Computed values

Interstitial Br diffusion in IrSi (No. 62) (parallel to [010], the direction of highest diffusivity, at equilibrium Br replaces one Si and pushes it off its site) was studied in RPBE + harmonic transition-state theory on rescaled r²SCAN geometries and vibrations (remark: not checked against measurements; the lowest interstitial has a host atom off its site, which may take a high barrier to reach; the small cell strains the interstitial, raising its energy; the small cell strains the saddle, raising its energy; most of the impurity would be trapped at vacancies, so a measured diffusivity would be lower), where its log₁₀[D(100 °C)/(m² s⁻¹)] equals -25.2, its log₁₀[D(400 °C)/(m² s⁻¹)] equals -17.1, its log₁₀[D(800 °C)/(m² s⁻¹)] equals -13.4, its activation energy for diffusion from the Arrhenius slope at 400 °C equals 1.33 eV and its base-10 logarithm of the Arrhenius prefactor for diffusion in m²/s at 400 °C equals -7.2.
Within PBEsol + harmonic transition-state theory on rescaled r²SCAN geometries and vibrations, one additional O atom incorporated in an amorphous Ta₃₉Al₁₄N₄₇ matrix (mean across supercells, quantum tunneling not included) (remark: not checked against measurements; a most stable site has a host atom moved to another place, and a lower one may have been missed; a lower path may have been missed; an unconverged hop may be higher; the glass itself settled at a site, which makes this unsure; for H in metallic glasses such barriers are mostly above the measured ones; a learned potential made the glass; may be off by several orders of magnitude) is found to have a diffusion coefficient at 25 °C as log₁₀(D/(m²/s)) of -46.2, a diffusion coefficient at 100 °C as log₁₀(D/(m²/s)) of -38.2 and a diffusion coefficient at 400 °C as log₁₀(D/(m²/s)) of -24.1.
Within PBEsol + harmonic transition-state theory on rescaled r²SCAN geometries and vibrations, He migration by the interstitial mechanism in WC (P-6m2) (in the fastest direction, along [001]) (remark: not checked against measurements) is found to have a log₁₀[D(100 °C)/(m² s⁻¹)] of -19.8, a log₁₀[D(400 °C)/(m² s⁻¹)] of -13.8, a log₁₀[D(800 °C)/(m² s⁻¹)] of -11.0, an activation energy for diffusion from the Arrhenius slope at 400 °C of 1.00 eV and a base-10 logarithm of the Arrhenius prefactor for diffusion in m²/s at 400 °C of -6.3.
Within RPBE + harmonic transition-state theory on rescaled r²SCAN geometries and vibrations, N migration by the interstitial mechanism in HfB2 (P6/mmm) (in the slowest direction, along [001]) (remark: not checked against measurements; a lower path may have been missed) is found to have a log₁₀[D(100 °C)/(m² s⁻¹)] of -25.0, a log₁₀[D(400 °C)/(m² s⁻¹)] of -16.8, a log₁₀[D(800 °C)/(m² s⁻¹)] of -12.9, an activation energy for diffusion from the Arrhenius slope at 400 °C of 1.38 eV and a base-10 logarithm of the Arrhenius prefactor for diffusion in m²/s at 400 °C of -6.5.